Calculated properties

According to DFT-PBEsol, Cs4WO5 (I4) has a cell volume per atom of 22.7 A^3/atom. At the r2SCAN+rVV10 level, C16H20S2 (P-1) shows an enthalpy of formation of -0.11 eV atom⁻¹. At the optB86b-vdW level, SnGe4Si7 (P3m1) shows a cell volume per atom of 22.5 A^3/atom. At the SevenNet-0 (machine-learned potential) level, Sc3VCo4 (R-3m) shows a Hill shear modulus of 33.11 GPa, an E_VRH of 92.56 GPa, an elastic stiffness constant C11 of 209.5 GPa, an elastic stiffness constant C12 of 145.0 GPa, an elastic stiffness constant C13 of 116.3 GPa and an elastic stiffness constant C33 of 191.6 GPa. According to hybrid DFT (HSE06), TaW2Mo5 (P4/mmm) (remark: doubtful: it includes the strain energy of another functional's geometry) has a total energy with respect to the I4/mmm-ordered phase of -1.475 meV per atom. At the DFT-PBEsol level, UFeSe3 (Cmcm) (remark: doubtful) shows a density of states N(E) averaged over approximately E_F ± 0.2 eV of 1.769 states/eV per atom and a spin polarization near E_F of 36.15 %. According to PBEsol+SOC, Sr2UCu2S5 (C2/m) has a largest atomic spin magnetic moment of 1.614 Bohr magnetons and a largest absolute orbital contribution to an atom's magnetic moment of 1.967 Bohr magnetons. At the SevenNet-l3i5 (machine-learned potential) level, L12 TiPd3 (biaxially strained by -2.4% in the (111) plane) shows an elastic strain energy of 16.64 meV per atom and a mean in-plane normal stress in the tension-positive convention of -7.843 GPa. According to DFT-PBEsol, GeSnO2Br2 (P4mm) (remark: doubtful: it includes the strain energy of another functional's geometry) has an enthalpy of formation of -0.95 eV atom⁻¹. At the DFT-PBEsol level, Ba4GeTeIBr (Imma) (Imma order with 50% unlike pairs) shows an enthalpy of formation of -1.50 eV atom⁻¹. At the hybrid DFT (HSE06) level, Ti2PdNiSi4 (Pm) (under uniaxial strain of -2.4% in the [010] direction) shows a density of states N(E) averaged over approximately E_F ± 0.2 eV of 0.259 states/eV per atom. According to r2SCAN+D3(BJ)-ATM+SOC, Y5HfN6 (C2/m) has a density of states N(E) averaged over approximately E_F ± 0.4 eV of 0.121 states/eV per atom. According to PET-MAD-S 1.6 (machine-learned potential), HfNbGaC (Pm) has a cell volume per atom of 15.2 A^3/atom. At the MS-B86bl level, Sc2TiZnN (P4/mmm) (under uniaxial strain of -3% in the [001] direction) shows a cell volume per atom of 15.8 A^3/atom. According to DFT (r2SCAN), SrNiGe2 (Cmcm) (biaxially strained by +1.2% in the (010) plane) has a calculated energy band gap of 0.00 eV. At the DFT (r2SCAN) level, CdZnTiSe4 (I-4) shows a directionally averaged hole effective mass (harmonic mean) of 1.032 m₀. According to HSE12, MgCdCu3Ga (P63mc) has a density of states N(E) averaged over approximately E_F ± 0.4 eV of 0.148 states/eV per atom. At the SevenNet-l3i5 (machine-learned potential) level, HfIrNiSi2 (Cccm) shows a min. optical phonon freq. at Γ (imag. as negative) of 21.80 1/cm. At the hybrid DFT (HSE06) level, Ti2Mo5 (I4/mmm) shows a calculated energy band gap of 0.00 eV. According to r2SCAN+D3(BJ), C6H3F5O3Se (P-1) (at a pressure of 1.5 GPa) has a length of lattice vector a of 4.537 Å, a cell length b of 4.966 Å, a length of lattice vector c of 16.79 Å, a crystallographic density D_x of 2.643 g cm⁻³, a mean nearest-neighbour (NN) spacing of 1.278 Å and a minimum first-shell distance around Se of 1.657 Å. According to r2SCAN+rVV10, C22H24Se4 (P-1) has an enthalpy of formation of -0.02 eV atom⁻¹. At the hybrid DFT (HSE06) level, hafnium(IV) silicate (HfSiO4) (Cmmm) (+2.4% biaxial strain in (010), no Poisson relaxation) shows a calculated energy band gap of 3.41 eV. Measurements on unstrained HfSiO4 (amorphous) find a band gap of 6.0 eV. At the DFT (r2SCAN) level, Nb3Co3GeSi2 (P-6) shows a density of states N(E) averaged over approximately E_F ± 0.2 eV of 0.637 states/eV per atom, a spin polarization near E_F of 14.88 % and a largest atomic spin magnetic moment of 0.714 Bohr magnetons. At the evGW0@r2SCAN level, C2F6O (P21/m) shows a calculated energy band gap of 10.49 eV. According to PBEsol+D3(BJ), C22H12Se4 (P-1) has a directionally averaged hole effective mass (harmonic mean) of 2.301 m₀. According to DFT (r2SCAN), SrHOF (P63mc) (+3% shear strain between [1-100] and [11-20]) (remark: doubtful) has a directionally averaged hole effective mass (harmonic mean) of 5.272 m₀. According to r2SCAN+rVV10, W2SnS5Te (Cm) has an effective mass of electrons of 1.60 m₀. According to hybrid DFT (HSE06), cobalt metastannate (CoSnO3) (R-3) (under uniaxial strain of -2% in the [0001] direction) has a net magnetic moment μ of 0.60 μ_B/atom. At the DFT (r2SCAN) level, TiWRu3Co2Ni (I212121) (at a pressure of 8 GPa) shows a length of lattice vector a of 5.201 Å, a cell length b of 5.202 Å, a length of lattice vector c of 14.69 Å, a crystallographic density D_x of 11.89 g cm⁻³, a mean nearest-neighbour (NN) spacing of 2.547 Å and a minimum first-shell distance around Ru of 2.554 Å. According to SG4, Ca2Zr2N5 (P4/mmm) (on the lattice of Ba2Zr2N5) has a compression modulus of 66 GPa. According to DFT (LDA), Ir2CoPt (P4mm) (parallel magnetic moments) has a cell volume per atom of 13.1 A^3/atom. According to rev-vdW-DF2, C20H8N2S4 (P21) (at a pressure of 3 GPa) (remark: doubtful) has a directionally averaged hole effective mass (harmonic mean) of 1.489 m₀.